First-principles data

We ran PET-OMat-S+D3(BJ) (machine-learned potential) on a freestanding sheet of monoclinic GaIn3Se3S [Pm, No. 6] (2-layer) and found that its cleavage energy is 0.31 J/m². When a freestanding sheet of triclinic Cd3Br4Cl2 [P-1, No. 2] (1 monolayer) is calculated with r2SCAN+D3(BJ), the cleavage energy is 0.19 J/m².